Simulation summary

YPdPtAu in Pmmm by r2SCAN meta-GGA → Vzz at the Y nucleus -2.62 ×10²¹ V/m², EFG asymmetry parameter η at the Y site 0.74, Vzz at the Pd nucleus -8.67 ×10²¹ V/m², EFG asymmetry parameter η at the Pd site 0.19, absolute value of eQV_zz/h at the palladium nucleus 138 MHz, highest ν_NQR(Pd) 41.2 MHz
orthorhombic MgPd₅Si₂ in Immm by r2SCAN meta-GGA → Vzz at the Mg nucleus 1.27 ×10²¹ V/m², EFG asymmetry parameter η at the Mg site 0.44, absolute value of eQV_zz/h at the magnesium nucleus 6.13 MHz, highest ν_NQR(Mg) 1.78 MHz, Vzz at the Si nucleus 3.85 ×10²¹ V/m², EFG asymmetry parameter η at the Si site 0.19
tetragonal Sr₃CaSn₁₂ in P4/mmm by r2SCAN meta-GGA → Vzz at the Ca nucleus -0.33 ×10²¹ V/m², EFG asymmetry parameter η at the Ca site 0.00, absolute value of eQV_zz/h at the calcium nucleus 0.329 MHz, highest ν_NQR(Ca) 0.071 MHz
tetragonal SrAc₂H₄S₂ in I4/mmm by r2SCAN meta-GGA → Vzz at the Sr nucleus -0.144 ×10²¹ V/m², EFG asymmetry parameter η at the Sr site 0.00, absolute value of eQV_zz/h at the strontium nucleus 1.06 MHz, highest ν_NQR(Sr) 0.177 MHz, Vzz at the Ac nucleus 9.65 ×10²¹ V/m², EFG asymmetry parameter η at the Ac site 0.00
tetragonal Rb₂PbZnO₄ in I4̄ by r2SCAN meta-GGA → Vzz at the Pb nucleus 11.9 ×10²¹ V/m², EFG asymmetry parameter η at the Pb site 0.00, Vzz at the Zn nucleus 4.52 ×10²¹ V/m², EFG asymmetry parameter η at the Zn site 0.00, absolute value of eQV_zz/h at the zinc nucleus 13.3 MHz, highest ν_NQR(Zn) 4.00 MHz
orthorhombic NaBaRh₄P₄ in Cmmm by r2SCAN meta-GGA → Vzz at the Na nucleus -0.23 ×10²¹ V/m², EFG asymmetry parameter η at the Na site 0.79, absolute value of eQV_zz/h at the sodium nucleus 0.581 MHz, highest ν_NQR(Na) 0.319 MHz, Vzz at the Ba nucleus -6.29 ×10²¹ V/m², EFG asymmetry parameter η at the Ba site 0.38
MgTe in R-3m by r²SCAN+rVV10 → Vzz at the Mg nucleus 0.45 ×10²¹ V/m², EFG asymmetry parameter η at the Mg site 0.00, absolute value of eQV_zz/h at the magnesium nucleus 2.15 MHz, highest ν_NQR(Mg) 0.644 MHz, Vzz at the Te nucleus -2.46 ×10²¹ V/m², EFG asymmetry parameter η at the Te site 0.00
monoclinic scandium metaphosphate in Cc by r2SCAN meta-GGA → Vzz at the Sc nucleus -1.04 ×10²¹ V/m², EFG asymmetry parameter η at the Sc site 0.60, absolute value of eQV_zz/h at the scandium nucleus 5.52 MHz, highest ν_NQR(Sc) 1.14 MHz
orthorhombic rhodium diarsenide in Pnnm by r2SCAN meta-GGA → Vzz at the Rh nucleus 7.42 ×10²¹ V/m², EFG asymmetry parameter η at the Rh site 0.60, Vzz at the As nucleus -13.3 ×10²¹ V/m², EFG asymmetry parameter η at the As site 0.29, absolute value of eQV_zz/h at the arsenic nucleus 100 MHz, highest ν_NQR(As) 50.8 MHz
K2PrInI6 in R3 by r²SCAN+rVV10 → Vzz at the In nucleus 1.25 ×10²¹ V/m², EFG asymmetry parameter η at the In site 0.00, absolute value of eQV_zz/h at the indium nucleus 23.4 MHz, highest ν_NQR(In) 3.89 MHz
orthorhombic Y₃Ag₄Ge₄ in Immm by r2SCAN meta-GGA → Vzz at the Ag nucleus -3.07 ×10²¹ V/m², EFG asymmetry parameter η at the Ag site 0.39
orthorhombic AlH₂Cl₃ in Cmcm by r²SCAN+rVV10 → Vzz at the Al nucleus -1.13 ×10²¹ V/m², EFG asymmetry parameter η at the Al site 0.19, absolute value of eQV_zz/h at the aluminum nucleus 4.01 MHz, highest ν_NQR(Al) 1.19 MHz, Vzz at the H nucleus 3.17 ×10²¹ V/m², EFG asymmetry parameter η at the H site 0.03